First-principles data

LiZn2InO4 (space group R-3m, no. 166) by r2SCAN -> D_calc 5.77 g/cm³, decomposition energy (negative if stable) 30 meV/atom, cohesive energy 4.05 eV atom⁻¹
Zr6Re6AlSi5 (space group P-62m, no. 189) by r2SCAN -> D_calc 10.44 g/cm³, decomposition energy (negative if stable) 29 meV/atom, cohesive energy 6.66 eV atom⁻¹, total DOS at the Fermi energy 0.41 per eV per atom
Sc2AlO (space group P63/mmc, no. 194) by r2SCAN -> D_calc 3.53 g/cm³, decomposition energy (negative if stable) 105 meV/atom, cohesive energy 5.39 eV atom⁻¹, total DOS at the Fermi energy 0.38 per eV per atom
WO3 (space group P21/c) by r2SCAN -> D_calc 7.25 g/cm³, decomposition energy (negative if stable) -49 meV/atom, cohesive energy 6.44 eV atom⁻¹; vs experimental value: WO3 (triclinic, P-1): density = 7.16 g/cm³, cohesive energy = 6.3084 eV per atom (0 K)
ReC (space group P-6m2) by r2SCAN -> D_calc 16.49 g/cm³, cohesive energy 7.39 eV atom⁻¹, total DOS at the Fermi energy 0.362 per eV per atom
ZnIn5Zr2O12 (space group R3, no. 146) by r2SCAN -> D_calc 6.62 g/cm³, cohesive energy 5.18 eV atom⁻¹, total DOS at the Fermi energy 0.081 per eV per atom
LuB3 (space group Cmmm, no. 65) by r2SCAN -> D_calc 8.69 g/cm³, cohesive energy 6.12 eV atom⁻¹, total DOS at the Fermi energy 0.195 per eV per atom
C15 ErPt2 by r2SCAN -> D_calc 16.87 g/cm³, decomposition energy (negative if stable) 56 meV/atom, total DOS at the Fermi energy 0.53 per eV per atom